DFT results

When a surface Cu atom (bonded to H and 9 Cu; 0.1 Å above the adsorbate-free surface's top heavy atom; one of 3 alike) beside the adsorbed product of the step B2H6 → H* + B2H5* (B2H6 dissociates at its B-H bond) on clean Cu(111) surface (coverage 1.14 per nm²) is calculated with PBEsol ΔSCF on r²SCAN+rVV10 geometries (remark: its lab check passed, but had no case like this; the product may have lower forms), the Cu 2p3/2 binding energy (referenced to the Fermi level, calibrated to one measured line) is 932.70 eV and the XPS chemical shift of Cu 2p3/2 from the substrate component is -0.11 eV.
We ran HSE06 ΔSCF on r²SCAN+rVV10 geometries on a surface Cu atom (bonded to H and O; 0.8 Å below the adsorbate-free surface's top heavy atom) beside reacted trisilylamine (split into H8NSi3 (on Cu and O) and H (on Cu)) on clean Cu<sub>2</sub>O(111) (coverage 0.81 per nm²) (remark: its lab check passed, but had no case like this; another termination may be more stable; the surface is metastable, as it has a lower form; its calibration, in a metal, may not carry over; other products may be lower; less sure for a transition metal in a compound) and found that its Cu 2p3/2 binding energy (referenced to the vacuum level of the adsorbate-free surface, calibrated to one measured line) is 937.68 eV.